DFT results

r²SCAN gives Zr2Ni3Si (R-3m) an interband ε2 at 0.5 eV of 79, an interband ε2 at 0.75 eV of 53, an interband ε2 at 1 eV of 39, an interband ε2 at 1.25 eV of 37, an interband ε2 at 1.5 eV of 34 and an interband ε2 at 2 eV of 20.

r²SCAN+rVV10 predicts that AgBaBi2Zn (I-4m2) has an interband ε2 at 3 eV of 15 and an interband ε2 at 5 eV of 6.2.

r²SCAN predicts that In2Mg6Pt (P-62m) has an interband ε2 at 0.5 eV of 72, an interband ε2 at 0.75 eV of 83, an interband ε2 at 1 eV of 53, an interband ε2 at 1.25 eV of 39, an interband ε2 at 1.5 eV of 32 and an interband ε2 at 2 eV of 22.

r²SCAN gives MgNbAu2 (P4/mmm) an interband ε2 at 3 eV of 13 and an interband ε2 at 5 eV of 7.0.

r²SCAN gives MnRh2Si (P4/mmm) an interband ε2 at 0.5 eV of 13, an interband ε2 at 0.75 eV of 19, an interband ε2 at 1 eV of 45, an interband ε2 at 1.25 eV of 31, an interband ε2 at 1.5 eV of 28 and an interband ε2 at 2 eV of 29.

r²SCAN+rVV10 predicts that AuS2Sb2 (P21/m) has an interband ε2 at 3 eV of 14 and an interband ε2 at 5 eV of 8.8.

r²SCAN gives CuPtZr4 (P4/mmm) an interband ε2 at 0.5 eV of 75, an interband ε2 at 0.75 eV of 64, an interband ε2 at 1 eV of 44, an interband ε2 at 1.25 eV of 34, an interband ε2 at 1.5 eV of 25 and an interband ε2 at 2 eV of 30.

r²SCAN predicts that Co4EuLiP4 (P4/mmm) has an interband ε2 at 0.5 eV of 46, an interband ε2 at 0.75 eV of 31, an interband ε2 at 1 eV of 30, an interband ε2 at 1.25 eV of 24, an interband ε2 at 1.5 eV of 19 and an interband ε2 at 2 eV of 15.

r²SCAN gives Cu3Ni (R-3m) an interband ε2 at 3 eV of 8.7 and an interband ε2 at 5 eV of 5.4.

r²SCAN predicts that Al8YZr3 (P3m1) has an interband ε2 at 0.5 eV of 58, an interband ε2 at 0.75 eV of 44, an interband ε2 at 1 eV of 41, an interband ε2 at 1.25 eV of 38, an interband ε2 at 1.5 eV of 29 and an interband ε2 at 2 eV of 26.

r²SCAN predicts that Ge4La3Rh4 (Immm) has an interband ε2 at 3 eV of 14 and an interband ε2 at 5 eV of 8.1.

r²SCAN predicts that Ir2LaRh (R-3m) has an interband ε2 at 3 eV of 17 and an interband ε2 at 5 eV of 8.6.